First-principles data

exchange reaction NbHCl<sub>4</sub>(g) + SiH<sub>4</sub>(g) → NbH<sub>2</sub>Cl<sub>3</sub>(g) + SiH<sub>3</sub>Cl(g); ωB97X-D3(BJ); ΔS‡(298 K, 1 bar) relative to separated reactants on the singlet surface: -146.9 J/(mol K); ZPVE term in the enthalpy barrier for the singlet channel with respect to infinitely separated reactants: 7.2 kJ/mol
the gas-phase protolysis PtF6 + CH3C(O)OH → Pt(CH3C(O)O)F5 + HF; ωB97X-D3(BJ); ΔS<sub>act</sub> at 298 K and 1 bar (triplet PES, separated reactants as reference): -123.0 J/(mol K); ΔZPE‡ relative to separated reactants (triplet path): -8.9 kJ/mol
gas-phase protolysis MoH2Cp2 + H2O2 → MoH(OOH)Cp2 + H2; ωB97X-D3(BJ); ΔS‡(298 K, 1 bar) relative to separated reactants on the singlet surface: -146.1 J/(mol K); ZPVE term in the enthalpy barrier for the singlet channel with respect to infinitely separated reactants: -11.2 kJ/mol
gas-phase protolysis NbCp(CO)4 + N2H4 → Nb(NH2NH)(CO)4 + CpH; ωB97X-D3(BJ); ΔS‡(298 K, 1 bar) relative to separated reactants on the singlet surface: -182.2 J/(mol K); ZPVE term in the enthalpy barrier for the singlet channel with respect to infinitely separated reactants: -9.0 kJ/mol
gas-phase reaction SiH<sub>2</sub>IOH + H<sub>2</sub>O → SiH<sub>2</sub>(OH)<sub>2</sub> + HI; ωB97X-D3(BJ); ΔS‡(298 K, 1 bar) relative to separated reactants on the singlet surface: -158.0 J/(mol K); ZPVE term in the enthalpy barrier for the singlet channel with respect to infinitely separated reactants: 7.6 kJ/mol
gas-phase reaction Hf(NEtMe)(OMe)3 → Hf(NHMe)(OMe)3 + C2H4; PBE0-D3(BJ) (remark: not checked against measurements); molar entropy of activation for one step at 298 K and 1 bar: -2 J/(mol K)
oxidative addition Ir(CH<sub>2</sub>CHCH<sub>2</sub>)(CO)<sub>3</sub>(g) + N<sub>2</sub>H<sub>4</sub>(g) → Ir(CH<sub>2</sub>CHCH<sub>2</sub>)(NH<sub>2</sub>)<sub>2</sub>(CO)<sub>3</sub>(g); ωB97X-D3(BJ); ΔS‡(298 K, 1 bar) relative to separated reactants on the singlet surface: -119.7 J/(mol K); ZPVE term in the enthalpy barrier for the singlet channel with respect to infinitely separated reactants: -12.4 kJ/mol
exchange reaction SiHF<sub>3</sub>(g) + BH<sub>3</sub>(g) → SiH<sub>2</sub>F<sub>2</sub>(g) + BH<sub>2</sub>F(g); ωB97X-D3(BJ); ΔS‡(298 K, 1 bar) relative to separated reactants on the singlet surface: -142.0 J/(mol K); ZPVE term in the enthalpy barrier for the singlet channel with respect to infinitely separated reactants: 15.3 kJ/mol
the gas-phase protolysis SiBr4 + CH3CH(CH3)OH → SiBr3OCH(CH3)2 + HBr; ωB97X-D3(BJ); ΔS‡(298 K, 1 bar) relative to separated reactants on the singlet surface: -179.7 J/(mol K); ZPVE term in the enthalpy barrier for the singlet channel with respect to infinitely separated reactants: -0.7 kJ/mol
gas-phase reaction of (η5-C5H5)In with HI to form InI and C5H6; ωB97X-D3(BJ); ΔS‡(298 K, 1 bar) relative to separated reactants on the singlet surface: -128.0 J/(mol K); ZPVE term in the enthalpy barrier for the singlet channel with respect to infinitely separated reactants: -2.3 kJ/mol
Ir(Me-amd)(CO)<sub>2</sub> + O → Ir(CH<sub>3</sub>NC(CH<sub>3</sub>)NCH<sub>2</sub>)(CO)<sub>2</sub> + OH in the gas phase, Me-amd: N,N'-dimethylacetamidinate; ωB97X-D3(BJ); ΔS<sub>act</sub> at 298 K and 1 bar (triplet PES, separated reactants as reference): -148.9 J/(mol K); ΔZPE‡ relative to separated reactants (triplet path): -7.7 kJ/mol
gas-phase addition MoO2Cl2 + SiH3N(CH3)2 → MoO(N(CH3)2)(SiH3O)Cl2; ωB97X-D3(BJ); ΔS‡(298 K, 1 bar) relative to separated reactants on the singlet surface: -209.2 J/(mol K); ZPVE term in the enthalpy barrier for the singlet channel with respect to infinitely separated reactants: 9.0 kJ/mol